crystal  symmetry  case  functional  result
Sc2MnNi3  P63/mmc  -  DFT-PBEsol  D(E) averaged from about 0.4 eV below to about 0.4 eV above E_F 0.829 states/eV per atom; electron spin polarization in an energy window around E_F -20.23 %; largest local magnetic moment (spin contribution) 2.506 Bohr magnetons; magnetocrystalline anisotropy K per atom (K > 0 for an easy axis) -0.096 meV per atom; magnetocrystalline anisotropy energy density (positive for an easy axis) -1.136 MJ/m³; μ_orb of the most magnetic element 0.015 Bohr magnetons
FeCo4Ni3  R3m  (11-20) facet, 4.9 Å thick film  DFT (r2SCAN)  surface formation energy 2.49 J/m²
Ta3W2Mo3  Immm  (100) facet, 4.8 Å thick film  DFT (r2SCAN)  surface formation energy 3.71 J/m²
MgCd4O5  -  (001) film, about 9 Å thick, with Ca for the outermost Cd  DFT-PBEsol  computed energy band gap 1.64 eV